PET-OMAD-S (machine-learned potential) predicts that Ta2NbW2Si4 (C2/m) has a Voigt–Reuss–Hill shear modulus of 83.13 GPa, a Young's modulus E in the Hill approximation of 216.5 GPa, a Poisson's ratio (Hill) of 0.302, an isotropic aggregate VP of 5.111 km s⁻¹, a transverse wave speed cT in a polycrystalline solid of 2.722 km s⁻¹ and a ΘD (elastic) of 364.1 K.
DFT-PBEsol predicts that SrCu2GeS4 (I-42m) has a Voigt–Reuss–Hill shear modulus of 18.77 GPa, a Young's modulus E in the Hill approximation of 51.13 GPa, an elastic modulus C11 of 119.0 GPa, an elastic modulus C12 of 80.47 GPa and an elastic modulus C13 of 57.94 GPa.
MACE-MPA-0+D3(BJ) (machine-learned potential) predicts that K2BiSbO4 (C2, No. 5) has a Voigt–Reuss–Hill shear modulus of 19.54 GPa, a Young's modulus E in the Hill approximation of 48.58 GPa, a Poisson's ratio (Hill) of 0.243, an isotropic aggregate VP of 3.302 km s⁻¹, a transverse wave speed cT in a polycrystalline solid of 1.923 km s⁻¹ and a ΘD (elastic) of 239.8 K.
PET-OMAD-S (machine-learned potential) gives CaPb2Te3 (P-3m1, No. 164) a Voigt–Reuss–Hill shear modulus of 21.39 GPa, a Young's modulus E in the Hill approximation of 53.43 GPa, an elastic modulus C11 of 62.72 GPa, an elastic modulus C12 of 16.32 GPa, an elastic modulus C13 of 27.68 GPa and an elastic modulus C33 of 50.68 GPa.
PET-OMAD-S (machine-learned potential) predicts that MgCd3TeSe3 (Cm) has a Voigt–Reuss–Hill shear modulus of 13.57 GPa, a Young's modulus E in the Hill approximation of 37.05 GPa, a Poisson's ratio (Hill) of 0.365, an isotropic aggregate VP of 3.519 km s⁻¹, a transverse wave speed cT in a polycrystalline solid of 1.620 km s⁻¹ and a ΘD (elastic) of 176.6 K.
PET-MAD-S 1.6+D3(BJ) (machine-learned potential) gives C5H3I2N (Fmm2) a Voigt–Reuss–Hill shear modulus of 6.46 GPa, a Young's modulus E in the Hill approximation of 16.15 GPa and a Poisson's ratio (Hill) of 0.250.
PET-OMat-S (machine-learned potential) predicts that Sc4MoIr3 (I4/mmm, No. 139) has a Voigt–Reuss–Hill shear modulus of 54.09 GPa, a Young's modulus E in the Hill approximation of 144.2 GPa, an elastic modulus C11 of 224.8 GPa, an elastic modulus C12 of 104.9 GPa, an elastic modulus C13 of 103.8 GPa and an elastic modulus C33 of 223.9 GPa.
MEAM (force field) predicts that Co5Cu (P2/m) has a Voigt–Reuss–Hill shear modulus of 82.47 GPa, a Young's modulus E in the Hill approximation of 216.9 GPa, a Poisson's ratio (Hill) of 0.315, an isotropic aggregate VP of 5.896 km s⁻¹, a transverse wave speed cT in a polycrystalline solid of 3.062 km s⁻¹ and a ΘD (elastic) of 455.1 K.
PET-OMat-S (machine-learned potential) gives MgIn2GaSn2 (Ibam, No. 72) a Voigt–Reuss–Hill shear modulus of 6.58 GPa, a Young's modulus E in the Hill approximation of 18.64 GPa, a Poisson's ratio (Hill) of 0.417, an isotropic aggregate VP of 2.811 km s⁻¹, a transverse wave speed cT in a polycrystalline solid of 1.059 km s⁻¹ and a ΘD (elastic) of 120.0 K.
SevenNet-l3i5 (machine-learned potential) predicts that Ru2Pt3Ag3 (Pmm2) has a Voigt–Reuss–Hill shear modulus of 44.05 GPa, a Young's modulus E in the Hill approximation of 121.9 GPa, a Poisson's ratio (Hill) of 0.384, an isotropic aggregate VP of 4.022 km s⁻¹, a transverse wave speed cT in a polycrystalline solid of 1.746 km s⁻¹ and a ΘD (elastic) of 233.2 K.
MACE-MPA-0 (machine-learned potential) gives NiPtO3 (R-3, No. 148) a Voigt–Reuss–Hill shear modulus of 67.50 GPa, a Young's modulus E in the Hill approximation of 181.6 GPa, a Poisson's ratio (Hill) of 0.345, an isotropic aggregate VP of 5.601 km s⁻¹, a transverse wave speed cT in a polycrystalline solid of 2.721 km s⁻¹ and a ΘD (elastic) of 409.4 K.
PET-OMat-S (machine-learned potential) gives Sr2PdPt5Al4 (Cmmm, No. 65) a Voigt–Reuss–Hill shear modulus of 62.72 GPa, a Young's modulus E in the Hill approximation of 159.0 GPa, a Poisson's ratio (Hill) of 0.268, an isotropic aggregate VP of 4.411 km s⁻¹, a transverse wave speed cT in a polycrystalline solid of 2.485 km s⁻¹ and a ΘD (elastic) of 310.7 K.